* LiSH (Ama2): hybrid DFT (HSE06) theoretical band gap 4.75 eV
* PtNi₂F₈, (001) surface slab, roughly 8 angstroms thick, using the ordered phase's crystallographic axes: hybrid DFT (HSE06) (remark: not the ground state) theoretical band gap 3.69 eV
* monoclinic manganese metagermanate, (001) surface, film thickness 7.7 Å: hybrid DFT (HSE06) (remark: not the ground state) theoretical band gap 2.06 eV
* V₂Se₃ (P-1), (110) surface, film thickness 8.0 Å: DFT (r2SCAN) (remark: not the ground state; doubtful) theoretical band gap 0.27 eV
* BaCuO₂ (barium cuprate) (P3₁21): DFT-PBEsol theoretical band gap 0.00 eV
* La₂O₃ (lanthanum sesquioxide) (Pnma): DFT-PBEsol theoretical band gap 2.38 eV [experiment: La2O3 (P-3m1): band gap 6.0 eV (approximate)]
* wurtz-stannite CdAg₂GeS₄: CAM-B3LYP theoretical band gap 4.51 eV [experiment: CdAg2GeS4 (orthorhombic): band gap 2.32 eV]
* ScCaSe₂ (P4/mmm), (110) surface, film thickness 11.2 Å: hybrid DFT (HSE06) theoretical band gap 0.00 eV
* Ti2WP2 (P4/mbm): DFT-PBEsol theoretical band gap 0.00 eV
* Ag2HgGeS2Te2 (Fmm2), (110) surface, 9.0 Å film: DFT (r2SCAN) (remark: doubtful: the cells may differ in a second way, such as a distortion that only some of them made, so their differences needn't come from the stated change) theoretical band gap 1.35 eV
* Sc5Ag4Al (P4/mmm), (110) surface, 4.8 Å film: HSE12 theoretical band gap 0.00 eV
* In₄AuTi₅ (P4/mmm), (110) surface, film thickness 8.3 Å: DFT (r2SCAN) theoretical band gap 0.00 eV